Calculated properties

Crystal  System  Method  Remark  Result
the reaction Ru(Me-amd)2(CO)2* + O* → Ru(CH3NC(CH3)NCH2)(Me-amd)(CO)2* + OH* on Ru(10-15)  Me-amd: N,N'-dimethylacetamidinate  harmonic transition-state theory on optB88-vdW//rev-vdW-DF2  the same calculation in rev-vdW-DF2 missed its lab check on barriers  log10 of the forward rate constant in s⁻¹ (200 °C, per site at unit coverages) -6.0; log10 of the forward rate constant in s⁻¹ (300 °C, per site at unit coverages) -2.6; log10 of the forward rate constant in s⁻¹ (400 °C, per site at unit coverages) -0.2; log10 of the backward rate constant in s⁻¹ (300 °C, per site at unit coverages) -3.1
step MoF6* + H* → MoF5* + HF* on Mo(110) with a preadsorbed H coverage of 10.7 nm⁻²  1.12 nm² cell  harmonic transition-state theory on RPBE//rev-vdW-DF2  a bond is so stretched that an adsorbate may be little more than its pieces; an adsorbed state may be short-lived; a ligand has nearly left the adsorbed molecule; may be too fast, as any rise to the separated fragments isn't counted  log10 of the forward rate constant in s⁻¹ (200 °C, per site at unit coverages) -2.3; log10 of the forward rate constant in s⁻¹ (300 °C, per site at unit coverages) 0.3; log10 of the forward rate constant in s⁻¹ (400 °C, per site at unit coverages) 2.1